Simulation summary

Within r²SCAN on HSE06 geometries, Ru at an interstitial site (Ru<sub>i</sub>) in monoclinic HfO<sub>2</sub> (P2<sub>1</sub>/c) (charge +2, spin 1, about Ci symmetry, nucleus: Hf with 7 O at 2.02 to 2.29 Å, 4.73 Å from the atom with the most spin, mean of 2 alike) (remark: hardly checked against measurements for such a metal; the ground state is unsure; the isotropic part lacks core polarization) is found to have an isotropic hyperfine coupling constant of ¹⁷⁷Hf of 4.26 MHz and a ¹⁷⁷Hf anisotropic hyperfine parameter b (A∥ = a + 2b) of 0.56 MHz.